Simulation summary

Crystal, Symmetry, System, Method, Remark, Highest-frequency Γ mode without LO–TO splitting [cm^-1]
AuAgY2Ca2Te6, No. 38, -, DFT-r2SCAN, without LO-TO splitting, 179
Cr3Si, No. 223, (001) in-plane biaxial strain of -3.6%, SOGGA, without LO-TO splitting, 501
CoRu3, C2/m, -, DFT-HSE06, without LO-TO splitting, 251
TaBS, No. 166, lattice parameters set to TaBSe values, rVV10, without LO-TO splitting, 609
RuLiF6, No. 148, -, DFT-PBEsol, without LO-TO splitting, 654
GaAuSTe, No. 9, -, DFT-r2SCAN, without LO-TO splitting, 378
Ga5NP3As, No. 160, -, MACE-MPA-0 (machine-learned potential), without LO-TO splitting, 533
Pb3Sn2S2Se3, R3m, -, DFT-r2SCAN, without LO-TO splitting, 222
Ra2LaOsO6, Fm-3m, -, DFT-r2SCAN, not the ground state; without LO-TO splitting, 763
BaCrF6, R-3m, at 8 GPa, CHGNet 0.3.0 (machine-learned potential), without LO-TO splitting, 522
RbCl2F, No. 123, "+1% strain along the [100] axis, no transverse cell relaxation", DFT-r2SCAN, without LO-TO splitting, 445
NbTa2C2, R-3m, on the lattice of NbV2C2, DFT-r2SCAN, without LO-TO splitting, 767
C2BrNO, No. 2, -, SevenNet-0+D3(BJ) (machine-learned potential), doubtful: it relaxed to a cell whose proportions differ from the given one's by over 8%; without LO-TO splitting, 2245
AlAgNiZr, No. 187, -, DFT-PBEsol, without LO-TO splitting, 321
In2TeSe, No. 8, "+3% strain along the [010] axis, no transverse cell relaxation", r2SCAN+D3(BJ), doubtful: it relaxed to a cell whose proportions differ from the given one's by over 8%; without LO-TO splitting, 203
Pt2SnS4Se2, No. 156, uniaxial strain ε = -3% along [1-100], rVV10, without LO-TO splitting, 319